Computed values

According to r2SCAN+D4, a Cl_Au^{×} center in tetragonal AuCl6CuRb2 (I4/mmm) (40-atom cell) has a net spin moment of the cell of 0.000 μB.
At the DFT (LDA) level, a Hf_Ta center in trigonal BiK3O9Ta2 (P-3m1) (1 in 4) (remark: doubtful) shows a net spin moment of the cell of 0.021 μB and a largest spin moment on one atom of 0.003 μB.
At the mBJ level, Ta substituting for Ge in GeS2 (P42/nmc) (1 in 8) (remark: doubtful) shows a net spin moment of the cell of 0.111 μB and a largest spin moment on one atom of 0.062 μB.
At the DFT (r2SCAN) level, a C_N center (next to 1 Ge and 3 Sc) in tetragonal GeN8Sc6Zn (P-42m) (1 in 16) shows a net spin moment of the cell of 1 μB and a largest spin moment on one atom of 0.495 μB.
At the DFT (r2SCAN) level, a Sr_i^{×} center in rhombohedral Br4RaSr (R-3m) (24-atom cell) (remark: doubtful: the moment doesn't fit the electron count, so bands are partly filled on this k-mesh) shows a net spin moment of the cell of 1.749 μB and a largest spin moment on one atom of 0.258 μB.
At the DFT (r2SCAN) level, a B_C center (site 1 of 2) in triclinic C4K3N4O2Re (P-1) (1 in 8) shows a net spin moment of the cell of 1 μB and a largest spin moment on one atom of 0.288 μB.
At the DFT (r2SCAN) level, a Ta_Sr center in cubic strontium metasilicate (Pm-3m) (1 in 7) (remark: doubtful: the moment doesn't fit the electron count, so bands are partly filled on this k-mesh) shows a net spin moment of the cell of 1.835 μB and a largest spin moment on one atom of 1.279 μB.
At the r2SCAN+rVV10 level, a V_O^{×} center (site 2 of 4) in triclinic AgFNiO4S (P-1) (32-atom cell) shows a net spin moment of the cell of 0.000 μB and a largest spin moment on one atom of 1.719 μB.
According to DFT-PBEsol, a Sb_Mg center (site 2 of 2) in orthorhombic magnesium orthovanadate (Cmce) (1 in 6) has a net spin moment of the cell of 1 μB and a largest spin moment on one atom of 0.310 μB.
According to DFT (r2SCAN), a Si_Ni center in trirutile nickel tantalate (1 in 4) has a net spin moment of the cell of 4 μB and a largest spin moment on one atom of 1.563 μB.
At the r2SCAN+rVV10 level, an Al_Co center (site 2 of 2) in triclinic cobalt pyroborate (P-1) (1 in 8) shows a net spin moment of the cell of 20 μB and a largest spin moment on one atom of 2.634 μB.
At the DFT-PBEsol level, a V_Al^{×} center (site 2 of 3) in rhombohedral Al3In4P7 (R3m) (42-atom cell) (remark: doubtful: the moment doesn't fit the electron count, so bands are partly filled on this k-mesh) shows a net spin moment of the cell of 0.874 μB and a largest spin moment on one atom of 0.053 μB.